When Ga2TaO5 [P21/c] is calculated with r²SCAN, the volume per atom is 11.9 Å^3/atom.

When V₂RuO₆ [P2₁] is calculated with r2SCAN+U, the volume per atom is 10.1 Å^3/atom.

We ran r²SCAN on Sn₂InAu₂Si₃ [C2/m] and found that its volume per atom is 22.5 Å^3/atom.

We ran r²SCAN on Mo2SiO5 [R32] and found that its volume per atom is 11.8 Å^3/atom.